Simulation summary

Cu3SbSe4 in I-42m
functional: LAK
bulk modulus: 56 GPa